| Compound | Case | Theory | Remark | O K-edge NEXAFS peak position (5th of 5) [eV] |
|---|---|---|---|---|
| a-GaZnO (Ga:Zn = 1:1) | O atom (neighbours Ga at 1.88 Å (which has 4 O), Zn at 1.93 Å (4 O), Ga at 1.96 Å (5 O)), non-defective cell, melt-quench realization 1, spectrum broadened by 1 eV, photon energies calibrated using the experimental ZnO peak | r2SCAN with half a core hole | such values missed their lab check; a learned potential made the glass | 546.6 |
| amorphous InGaZnO4 of low density (5.53 g/cm³) | O atom (neighbours Zn at 1.91 Å (which has 5 O), Zn at 1.95 Å (5 O), In at 2.19 Å (6 O), In at 2.49 Å (5 O)), defect-free, quenched sample 7, 1 eV broadening, energy scale calibrated to ZnO's measured peak | LAK with a full core hole on r2SCAN geometries | such values missed their lab check; a learned potential made the glass | 544.7 |
| In-Ga-Zn oxide (amorphous, 4:1:1 metal atomic ratio) | O atom (neighbours Ga at 1.94 Å (which has 5 O), In at 2.11 Å (5 O), In at 2.13 Å (5 O)), non-defective cell, melt-quench realization 5, spectrum broadened by 1 eV, photon energies calibrated using the experimental ZnO peak | r2SCAN with a full core hole | such values missed their lab check; a learned potential made the glass | 545.5 |
| amorphous In-Zn oxide (In:Zn = 1:5) | O atom (neighbours Zn at 1.96 Å (which has 4 O), Zn at 1.98 Å (4 O), Zn at 2.13 Å (4 O), In at 2.17 Å (5 O); 2.84 Å from the defect) at an O vacancy (charge 0; the missing O was bonded to 4 Zn; nearest metals Zn at 1.7 Å, Zn at 1.9 Å, Zn at 2.1 Å, Zn at 2.8 Å and Zn at 2.9 Å), 1 eV broadening, energy scale calibrated to ZnO's measured peak | r2SCAN with a full core hole | such values missed their lab check; a learned potential made the glass; it may ionize in a larger cell | 547.2 |